Computed values

RuFeIr3 (C2/m) by HSEsol => DOS within ~0.2 eV of E_F 0.608 states/eV per atom, spin polarisation in the vicinity of the Fermi level -2.24 %, maximum spin magnetic moment on a single atom 3.419 Bohr magnetons
YAu₂Ga₂ (P4/nmm) by HSE06 => DOS within ~0.2 eV of E_F 0.387 states/eV per atom
Hf2Ru (P4/mmm) by r2SCAN+rVV10 => DOS within ~0.2 eV of E_F 0.655 states/eV per atom
(100)-oriented VMo₅ surface (Cmmm), 6.6 Å thick layer by r2SCAN (remark: doubtful) => DOS within ~0.2 eV of E_F 1.009 states/eV per atom
La₃Pt₂NiZnSn₂ (Amm2) by r2SCAN (remark: doubtful: the average over energy may be far from the value at the Fermi level itself, and can even change the other way) => DOS within ~0.2 eV of E_F 0.567 states/eV per atom
Ti5AlPb2 (I4/mcm), (101) surface, 9.3 Å film by WC => DOS within ~0.2 eV of E_F 1.376 states/eV per atom
Ca₃PdGa₃Ge₂ (P-62m) by PBEsol => DOS within ~0.2 eV of E_F 0.309 states/eV per atom, shear modulus (VRH average) 42.81 GPa, Young's modulus (Voigt–Reuss–Hill average) 105.7 GPa, elastic tensor component C11 105.6 GPa, elastic tensor component C12 38.09 GPa, elastic tensor component C13 47.23 GPa
Fe2Co3Ge (P-3m1), (10-10) surface, 13.8 Å film by PBEsol => DOS within ~0.2 eV of E_F 0.818 states/eV per atom, spin polarisation in the vicinity of the Fermi level -50.13 %, maximum spin magnetic moment on a single atom 2.833 Bohr magnetons
Mg₄Y₃Cu₂ (C2/m) by MS1 (remark: doubtful) => DOS within ~0.2 eV of E_F 0.639 states/eV per atom
(010)-oriented WSi₂C₃ surface (Imm2), 4.8 Å thick layer by HISS => DOS within ~0.2 eV of E_F 0.088 states/eV per atom
Ti₂Pt₂Pd (P4/mbm) by HISS+SOC => DOS within ~0.2 eV of E_F 0.167 states/eV per atom
Y4SnC2Bi (P-6m2), (11-20) surface, 5.4 Å film by r2SCAN => DOS within ~0.2 eV of E_F 0.564 states/eV per atom
(010)-oriented MoNiB₂ surface (P2₁/m), 6.0 Å thick layer by LDA => DOS within ~0.2 eV of E_F 0.490 states/eV per atom
(010)-oriented W₃Mo₂Ni surface (Amm2), 4.8 Å thick layer by HISS => DOS within ~0.2 eV of E_F 0.636 states/eV per atom
(110)-oriented TaMn₂Ge surface (Fm-3m), 4.2 Å thick layer by r2SCAN+rVV10 => DOS within ~0.2 eV of E_F 0.597 states/eV per atom, spin polarisation in the vicinity of the Fermi level 3.32 %, maximum spin magnetic moment on a single atom 3.343 Bohr magnetons
(10-10)-oriented Ti₂AlN MAX phase surface, 5.1 Å thick layer by HSE06 => DOS within ~0.2 eV of E_F 0.565 states/eV per atom
(100)-oriented HfIr₂In surface (I4/mmm), 8.6 Å thick layer by rev-vdW-DF2 => DOS within ~0.2 eV of E_F 0.522 states/eV per atom
(110)-oriented BaSr₃Zn₂ surface (C2/m), 4.3 Å thick layer by HSE06 => DOS within ~0.2 eV of E_F 0.994 states/eV per atom
Ca2Pd6Ga (C2/m) by HSE06 => DOS within ~0.2 eV of E_F 0.247 states/eV per atom
CaPd4Ge2 (P42/mnm), (001) surface, 7.7 Å film by PBEsol => DOS within ~0.2 eV of E_F 0.495 states/eV per atom
AuAg5 (P4/mmm), (110) surface, 8.2 Å film by TM (remark: doubtful) => DOS within ~0.2 eV of E_F 0.322 states/eV per atom
HfPd4Au4 (I4/mmm) by PBEsol => DOS within ~0.2 eV of E_F 0.241 states/eV per atom
(100)-oriented LaAg₂Al₂ surface (I4/mmm), 4.5 Å thick layer by r2SCAN+D4 => DOS within ~0.2 eV of E_F 0.898 states/eV per atom
Hf₃Pd₅ (P4/mmm) by WC => DOS within ~0.2 eV of E_F 0.502 states/eV per atom